First-principles data

Al2Cd3Si3O12 (space group Ia-3d, no. 230) by the study of doping limits (r²SCAN, against HSE06's band edges) => p-type doping limit above the VBM 0.88 eV, n-type Fermi-level pinning position below the conduction band edge 0.84 eV
Zn3HgTe4 (space group Pmn21, no. 31) by the study of doping limits (r²SCAN+rVV10, against HSE06's band edges) => p-type doping limit above the VBM -0.59 eV, n-type Fermi-level pinning position below the conduction band edge 0.48 eV
Sr4Li4Sb3As (space group Pm, no. 6) by the study of doping limits (r²SCAN, against HSE06's band edges) => p-type doping limit above the VBM -0.81 eV, n-type Fermi-level pinning position below the conduction band edge -0.21 eV
Zn4PS2Br (space group I-42m, no. 121) by the study of doping limits (r²SCAN, against HSE06's band edges) => p-type doping limit above the VBM 1.10 eV, n-type Fermi-level pinning position below the conduction band edge 1.08 eV, min(n-type doping limit below CBM, p-type doping limit above VBM) 1.08 eV
CsLiTiAs2 (space group I-4m2) by the study of doping limits (r²SCAN+rVV10, against HSE06's band edges) => p-type doping limit above the VBM 0.29 eV, n-type Fermi-level pinning position below the conduction band edge -0.13 eV
SnGe2Si (space group I-42d, no. 122) by the study of doping limits (r²SCAN, against HSE06's band edges) => p-type doping limit above the VBM -1.40 eV, n-type Fermi-level pinning position below the conduction band edge -0.33 eV
Cu3LiGe2O6 (space group C2/m, no. 12) by the study of doping limits (r²SCAN, against HSE06's band edges) => p-type doping limit above the VBM -0.71 eV
NaCl-type BaO by the study of doping limits (r²SCAN+rVV10, against HSE06's band edges) => p-type doping limit above the VBM 0.16 eV, n-type Fermi-level pinning position below the conduction band edge -0.88 eV